Compound & Symmetry & Case & Functional & Remark & Result \\
\hline
α-Al2O3 & R-3c, #167 & point defect Sn_Al, charge 0, spin 1/2, about C3 symmetry, nucleus: O with 3 Al at 1.82 to 1.93 Å and 1 Sn at 2.07 Å, 2.07 Å from the atom with the most spin, mean of 3 alike & r2SCAN on HSE06 geometries & this charge is never the stable one & C_Q(¹⁷O) 2.00 MHz; Voronoi spin population of the atom 0.134 electrons \\
α-quartz SiO2 & P3221, #154 & Ga_Si-N_O, charge 0, spin 1, about C1 symmetry, nucleus: O with 2 Si at 1.59 to 1.62 Å, 2.63 Å from the atom with the most spin & r2SCAN on HSE06 geometries & - & C_Q(¹⁷O) -4.82 MHz; Voronoi spin population of the atom 0.038 electrons \\
wurtzite ZnO & P63mc & Al on Zn's site next to a vacancy of Zn, charge 0, spin 1/2, about C1 symmetry, nucleus: O with 4 Zn at 1.97 to 1.99 Å, 3.0 Å from the atom with the most spin & r2SCAN on HSE06 geometries & - & C_Q(¹⁷O) -0.57 MHz; Voronoi spin population of the atom 0.037 electrons \\
ordered Hf0.5Zr0.5O2 & Pc, #7 & point defect Ga_Hf, polar orthorhombic phase, Hf and Zr in alternate (001) planes, charge 0, spin 1/2, about C1 symmetry, nucleus: O with 2 Hf at 2.02 to 2.23 Å and 1 Zr at 2.17 Å, 2.61 Å from the atom with the most spin & r2SCAN on HSE06 geometries & a lower, rearranged state exists & C_Q(¹⁷O) 1.78 MHz; Voronoi spin population of the atom 0.098 electrons \\
indium gallium zinc oxide InGaZnO4 & P2/m, #10 & point defect V_Zn, Ga and Zn ordered in rows, charge -1, spin 1/2, about Cs symmetry, nucleus: O with 3 In at 2.20 to 2.21 Å, with the most spin & r2SCAN on HSE06 geometries & this charge is never the stable one & C_Q(¹⁷O) -9.51 MHz; Voronoi spin population of the atom 0.649 electrons \\
monoclinic HfO2 & P21/c, #14 & point defect Ru_i, charge +3, spin 1/2, about Ci symmetry, nucleus: O with 1 Ru at 2.01 Å and 3 Hf at 2.13 to 2.22 Å, 2.01 Å from the atom with the most spin, mean of 2 alike & r2SCAN on HSE06 geometries & - & C_Q(¹⁷O) -4.04 MHz; Voronoi spin population of the atom 0.038 electrons \\
beta-Ga2O3 & - & O_i-O_i, charge -1, spin 1/2, about Ci symmetry, nucleus: O with 1 O at 1.30 Å and 1 Ga at 1.97 Å, part of the defect and with the most spin, mean of 2 alike & DD-PBE0 on HSE06 geometries & this charge is never the stable one; the sign means little, as η is near 1 & C_Q(¹⁷O) -14.3 MHz \\
bixbyite In2O3 & - & Si_In-O_i, charge 0, spin 1/2, on the In site with 6 O at a mean 2.19 Å, about C1 symmetry, nucleus: O with 1 Si at 1.62 Å and 1 In at 2.47 Å, part of the defect, 2.09 Å from the atom with the most spin & r2SCAN on HSE06 geometries & this charge is never the stable one; the sign means little, as η is near 1 & C_Q(¹⁷O) 4.48 MHz \\
rutile TiO2 & P42/mnm, #136 & point defect W_Ti, charge +1, spin 1/2, about D2h symmetry, nucleus: O with 3 Ti at 1.94 to 1.96 Å, 5.44 Å from the atom with the most spin, mean of 4 alike & r2SCAN on HSE06 geometries & - & C_Q(¹⁷O) 1.28 MHz; Voronoi spin population of the atom 0.000 electrons \\
tetragonal GeO2 & - & point defect V_Ge, charge -1, spin 1/2, about Cs symmetry, nucleus: O with 1 O at 1.33 Å, part of the defect and with the most spin & r2SCAN on HSE06 geometries & the state is in doubt & C_Q(¹⁷O) 19.5 MHz; Voronoi spin population of the atom 0.721 electrons \\
monoclinic ZrO2 & - & point defect C_i, charge +3, spin 1/2, about C1 symmetry, nucleus: O with 1 C at 1.35 Å and 3 Zr at 2.25 to 2.43 Å, 1.35 Å from the atom with the most spin & r2SCAN on HSE06 geometries & this charge is never the stable one & C_Q(¹⁷O) -7.74 MHz; Voronoi spin population of the atom 0.089 electrons \\
hafnon (HfSiO4) & - & N_O-V_O, charge +2, spin 1/2, about Cs symmetry, nucleus: O with 1 Si at 1.63 Å and 2 Hf at 2.12 to 2.30 Å, 2.71 Å from the atom with the most spin, mean of 2 alike & DD-PBE0 on HSE06 geometries & the sign means little, as η is near 1 & C_Q(¹⁷O) -2.80 MHz \\